Calculated properties

DFT (PBE) predicts that ThCr2Si2-type BaCu$_{2}$S$_{2}$ has a crystallographic density D$_{x}$ of 5.64 g cm⁻³, a signed distance to the hull of all other phases (positive above) of 19 meV per atom and an energy of cohesion of 3.95 eV/atom. r2SCAN+rVV10 gives Y3HgInCl12 (C2/m) a net magnetic moment μ of 0.00 μB per atom. r2SCAN+rVV10 gives LaNb$_{2}$Si$_{2}$C (P4/mmm, tetragonal) a net magnetic moment μ of 0.00 μB per atom. DFT (PBEsol) gives ScZrZn$_{2}$ (Fm$\bar{3}$m, cubic) a heat of formation of -0.32 eV/atom. r2SCAN with spin-orbit coupling predicts that PbSb2Te4 (R-3m) has an E$_{inv}$ (r2SCAN, negative for inverted bands) of -0.26 eV. r2SCAN+rVV10 gives TlLa$_{2}$CuSe$_{4}$ (Cmcm, orthorhombic) (temperature: 300) a r2SCAN-BTE phonon thermal conductivity at 300 K, maximised over all directions of 0.69 W/mK, a r2SCAN BTE phonon thermal conductivity κ$_{ph}$ in the direction of poorest heat conduction at 300 K of 0.37 W/mK, a highest-to-lowest directional ratio of lattice thermal conductivity κ$_{l}$ at 300 K obtained by solving the BTE with r2SCAN force constants of 1.88, a direction-averaged phonon thermal conductivity of the isotopically pure crystal at 300 K from the Boltzmann transport equation with r2SCAN of 0.59 W/mK, a mean relative phonon linewidth at 300 K (dispersion-corrected r2SCAN) of 7.9 % and a relative coherence contribution to the lattice thermal conductivity at 300 K (dispersion-corrected r2SCAN) of 27 %. HSE06 hybrid DFT predicts that CsBiOSe (P4/nmm, tetragonal) has a heat of formation of -1.00 eV/atom. r2SCAN+rVV10 with independent particles and HSE06's gap, at long wavelengths gives ordered In$_{0.25}$Al$_{0.75}$Se (R3m, rhombohedral) a static birefringence Δn (IPA) of 0.088 and a n(0) (IPA) of 2.55. r2SCAN+rVV10 gives U$_{3}$ZrSb$_{5}$ (P6$_{3}$/mcm, hexagonal) a crystallographic density D$_{x}$ of 10.03 g cm⁻³, a signed distance to the hull of all other phases (positive above) of -55 meV per atom, an energy of cohesion of 4.95 eV/atom and a density of states at the Fermi level of 0.57 per eV per atom. HSE06 hybrid DFT predicts that KMgAs (P4/nmm, tetragonal) has a calculated band gap E$_{g}$ of 1.95 eV. r2SCAN meta-GGA predicts that LaLuSc2O6 (Pmn21) has a heat of formation of -3.81 eV/atom. r2SCAN+rVV10 gives lizardite-2H1 (Mg$_{3}$Si$_{2}$O$_{5}$(OH)$_{4}$) a heat of formation of -2.46 eV/atom. In the lab, Mg3Si2O5(OH)4 (chrysotile, antigorite) shows a formation enthalpy of -4360 kJ/mol (298.15 K).